Computed values

| formula | space group | system | method | remark | mean electron effective mass [electron masses] | experiment |
|---|---|---|---|---|---|---|
| ordered Mg₀.₅Zn₀.₅Se₀.₅Te₀.₅ | Pmm2, orthorhombic | +0.5% biaxial strain in the (001) plane | PBEsol | - | 0.14 | - |
| ordered Hg₀.₂₅Zn₀.₇₅S₀.₇₅Te₀.₂₅ | Cm, monoclinic | - | r²SCAN | - | 0.13 | - |
| KScHf₂O₆ | Amm2, orthorhombic | - | r²SCAN | doubtful | 2.22 | - |
| cinnabar-type HgSe | P3221 | - | PBEsol+D3(BJ) | - | 1.47 | HgSe (F-43m): electron mass = 0.03 m_e (density-of-states) |
| LuAl₃O₆ | R3, rhombohedral | +2.25% biaxial strain in the (11-20) plane, other dimensions held | PBE+D3 | - | 0.35 | - |
| rocksalt barium oxide | - | - | PBE+D3 | - | 0.49 | BaO (phase not stated): electron mass = 0.86 m_e (500 to 700 K, polaron, Hall mobility) |
| K₂CaC₂O₆ | R3̄m, rhombohedral | -1% biaxial strain in the (0001) plane | SCAN | - | 0.77 | - |
| GeSc₄Te₇ | P3̄m1, trigonal | - | rev-vdW-DF2 | - | 0.59 | - |